First-principles data

Crystal  Case  Theory  Remark  Initial-state energy on the reaction path, measured from the bare neutral site and isolated HF [eV]  Apparent reaction barrier measured from the isolated neutral site and gaseous HF [eV]  Final-state energy relative to the isolated neutral site and gas-phase HF [eV]
regular Si-Si bond near the SiO$_{2}$/relaxed Si$_{0.5}$Ge$_{0.5}$(001) interface  0.7 Å into the Si0.5Ge0.5 from interface 2, total charge 0, reaction: Si-Si + HF → Si-F + H-Si  HISS  one path at one site in one model; not checked against measurements  0.12  1.92  -0.02